InAl3As3P (P3m1) was studied in PET-OMat-S (machine-learned potential), where its formation energy equals -0.42 eV per atom.

Within PET-OMat-S (machine-learned potential), LaScCu2 (P4/mmm) is found to have a formation energy of -0.18 eV per atom.

Within WC, BaAgC2 (P4/mmm) is found to have a formation energy of 1.48 eV per atom.

Within r²SCAN, TiAlC2 (P4/mmm) is found to have a formation energy of -0.21 eV per atom.

SrCaAg2Au2Si4 (C222) was studied in PBEsol, where its formation energy equals -0.46 eV per atom.

Within PBEsol, TaCu (Pmmn) is found to have a formation energy of 0.09 eV per atom.

Fr2Na3I5 (C2/m) was studied in r²SCAN, where its formation energy equals -1.67 eV per atom.

Within r2SCAN+rVV10, tricalcium silicate (P-43m) is found to have a formation energy of -3.25 eV per atom. Measurements on Ca3SiO5 (hatrurite, R3m) find a formation enthalpy of -2929 kJ/mol (298 K).

Within MACE-MPA-0 (machine-learned potential), WPd3 (P63/mmc) is found to have a formation energy of 0.02 eV per atom.

Within PET-MAD-S 1.6 (machine-learned potential), FrRbKH3 (C2/m) is found to have a formation energy of -0.19 eV per atom.

SrAgSi3 (I4mm) was studied in r2SCAN-L (remark: doubtful: it includes the strain energy of another functional's geometry), where its formation energy equals -0.12 eV per atom.

dinickel germanide (Pmmn) was studied in AM05, where its formation energy equals -0.35 eV per atom. In the lab, Ni2Ge (Pnma) shows a formation enthalpy of -26.3 kcal/mol (298 K).

AlW4 (I4/m) was studied in PET-MAD-S 1.6 (machine-learned potential), where its formation energy equals 0.00 eV per atom.

Within PET-OMat-S (machine-learned potential), BePbPAs (I212121) is found to have a formation energy of -0.03 eV per atom.

Within PBEsol, Ce3CrN (Pm-3m) is found to have a formation energy of -0.24 eV per atom.

Within rMS-RPBEl, Sr2PdPtSn6 (Amm2) is found to have a formation energy of -0.65 eV per atom.

PbSiP2 (I-42d) was studied in SCAN+rVV10, where its formation energy equals -0.02 eV per atom.

MgCdHg2Se4 (I-42m) was studied in HSE06, where its formation energy equals -0.70 eV per atom.

La2Ni2SiAs (P-6m2) was studied in PBEsol, where its formation energy equals -0.90 eV per atom.

Within OFR2, Al3Sc2Au2Zn (P-4m2) (remark: doubtful: it includes the strain energy of another functional's geometry) is found to have a formation energy of -0.49 eV per atom.

PtGeSi (Imm2) was studied in LAK, where its formation energy equals 0.19 eV per atom.

Within vdW-DF2, Ir3PtGa4 (P4/mmm) is found to have a formation energy of -0.23 eV per atom.

Within PET-OMAD-S (machine-learned potential), Zn2InPN4 (I-4) is found to have a formation energy of -0.39 eV per atom.

Within PBEsol, Rb2ZrClI2Br3 (Fmm2) is found to have a formation energy of -1.69 eV per atom.